Simulation summary

We ran optB88-vdW on tetragonal K2TaNbO6 (space group P4mm) and found that its CBM effective mass is 0.41 m_0. We ran DFT (LDA) on monoclinic In2Al2NAs3 (space group Pm) and found that its density of electronic states g(E) within roughly 0.2 eV on either side of the Fermi level is 0.083 states/eV per atom.